Calculated properties

Hg3SSeTe in Imm2 by PET-OMat-S (machine-learned potential) => frequency of the lowest Γ-point optical mode (negative values denote imaginary frequencies) -48.84 cm⁻¹
orthorhombic ordered SnS$_{1.5}$Se$_{0.5}$ in Ima2, -1% isotropic strain within the (001) plane by PBEsol => volume per atom 24 Å3/atom
rhombohedral PbFe$_{2}$TiO$_{6}$ in R3 by CHGNet 0.3.0 (machine-learned potential) (remark: without LO-TO splitting) => ω$_{max}$(Γ) 602 cm⁻¹
hexagonal SbI$_{3}$ in P6$_{3}$ by LDA => harmonic mean of the directional hole effective masses 0.951 mₑ
rhombohedral ordered Ba$_{0.5}$Sr$_{0.5}$TiO$_{3}$ in R3m by PBE => harmonic mean of the directional hole effective masses 1.400 mₑ
trigonal InAl$_{2}$Sb$_{3}$ in P3m1 by BLYP+D3 => stiffness matrix element C33 94.66 GPa, stiffness matrix element C44 23.77 GPa, polycrystalline Poisson's ratio ν (Hill average) 0.253, empirically predicted hardness H$_{V}$ 4.122 GPa, longitudinal acoustic velocity (polycrystalline average) 4.272 km/s, polycrystalline shear wave velocity 2.457 km/s
3C-SiC, +1% isotropic strain within the (001) plane by PBE+D3(BJ) => strain energy per atom 2.720 meV atom⁻¹, average in-plane stress (σ$_{xx}$ + σ$_{yy}$)/2 (tensile > 0) 4.185 GPa
rhombohedral ordered AlP$_{0.5}$As$_{0.5}$ in R3m by r²SCAN => harmonic mean of the directional hole effective masses 0.308 mₑ, shear modulus (VRH average) 48.19 GPa, polycrystalline Young's modulus (Hill) 121.1 GPa, ΔE relative to P3m1 -0.61 meV atom⁻¹